Calculated properties

LDA (VWN) predicts that Ta₄NbCN₄ (P3m1, no. 156) has an electronic density of states near the Fermi level (within about 0.2 eV) of 0.312 states/eV per atom.
BLYP predicts that K₂PdSe₂ (Cmc2₁, no. 36) (cell parameters taken from K₂PdS₂) has a computed minimum direct band gap of 1.393 eV.
hybrid DFT (HSE06) gives AuAg₄ (Immm, no. 71) an electronic density of states near the Fermi level (within about 0.2 eV) of 0.212 states/eV per atom.
PET-OMat-S (machine-learned potential) predicts that Cd₄Zn₃Te₇ (R3m, no. 160) has a compression modulus of 37 GPa.